DFT results

Q: What does PBE+D3(BJ) give for WMoS4 (P-3m1) (+1% biaxial strain in the (0001) plane)?
A: The elastic strain energy is 3.108 meV per atom and the average in-plane stress (tensile positive) is 2.819 GPa.

Q: What does PET-MAD-S 1.6 (machine-learned potential) give for Ni2GeSi (Pmc2_1) (sheared by +2.25% between the [010] and [001] axes)?
A: The elastic strain energy is 2.528 meV per atom and the shear stress τ is 2.843 GPa.

Q: What does MACE-MPA-0 (machine-learned potential) give for RuNi3Ge2Si2 (Pm) (-3% biaxial strain in the (001) plane, other dimensions held)?
A: The elastic strain energy is 28.99 meV per atom and the average in-plane stress (tensile positive) is -12.73 GPa.

Q: What does rigid-ion Morse (force field) give for TiZrBa2O6 (P4/mmm) (+2.4% [110] uniaxial strain)?
A: The elastic strain energy is 5.880 meV per atom and the applied uniaxial stress (σ > 0 for tension) is 5.619 GPa.

Task: estimate the PBEsol result for Ga2InAs2Sb (P3m1) (+4.5% isotropic strain within the (0001) plane).
Answer: elastic strain energy 36.44 meV per atom and average in-plane stress (tensile positive) 4.662 GPa

Q: What does rigid-ion Morse (force field) give for Zn5MgO6 (P3m1) (-1% isotropic strain within the (0001) plane)?
A: The elastic strain energy is 1.370 meV per atom and the average in-plane stress (tensile positive) is -1.905 GPa.

Q: What does PBE give for ZnMgO2 (R3m) (-1.2% [11-20] uniaxial strain)?
A: The elastic strain energy is 0.728 meV per atom and the applied uniaxial stress (σ > 0 for tension) is -1.503 GPa.

Q: What does PET-MAD-S 1.6 (machine-learned potential) give for TiZrHf2N4 (Pmm2) (+2% isotropic strain within the (001) plane)?
A: The elastic strain energy is 12.09 meV per atom and the average in-plane stress (tensile positive) is 8.328 GPa.

Q: What does EAM (force field) give for Fe4Co5Pt (Cmmm) (-1% uniaxial strain along [001])?
A: The elastic strain energy is 0.618 meV per atom and the applied uniaxial stress (σ > 0 for tension) is -1.689 GPa.

Task: estimate the SevenNet-l3i5 (machine-learned potential) result for ZrCo2Si2 (I4/mmm) (-1% isotropic strain within the (110) plane).
Answer: elastic strain energy 2.695 meV per atom and average in-plane stress (tensile positive) -3.213 GPa

Task: estimate the Stillinger-Weber (force field) result for a 2D form of MoSeTe (uniaxial strain of +3% parallel to the shortest primitive vector, no Poisson relaxation).
Answer: elastic strain energy 8.677 meV per atom and in-plane uniaxial stress (+ tensile, − compressive) 2.651 N/m

Task: estimate the MACE-MPA-0 (machine-learned potential) result for Al4P3As (Cm) (-3.6% [010] uniaxial strain).
Answer: elastic strain energy 10.41 meV per atom and applied uniaxial stress (σ > 0 for tension) -4.347 GPa

Task: estimate the PET-OMat-S (machine-learned potential) result for NiCo2RuSi8 (Pmmm) (sheared by +1.2% between the [010] and [100] axes).
Answer: elastic strain energy 0.362 meV per atom and shear stress τ 0.758 GPa

Task: estimate the MACE-MPA-0 (machine-learned potential) result for FeCo7 (Fmmm) (-3% biaxial strain in the (010) plane).
Answer: elastic strain energy 15.82 meV per atom and average in-plane stress (tensile positive) -8.799 GPa

Q: What does PET-OMAD-S (machine-learned potential) give for BaAlGe (P-6m2) (+0.75% biaxial strain in the (0001) plane)?
A: The elastic strain energy is 1.168 meV per atom and the average in-plane stress (tensile positive) is 0.885 GPa.

Q: What does PET-OMat-S (machine-learned potential) give for HZO (HfZrO4) (Pc) (+1% (001) biaxial strain, out-of-plane dimension fixed)?
A: The elastic strain energy is 3.610 meV per atom and the average in-plane stress (tensile positive) is 4.966 GPa.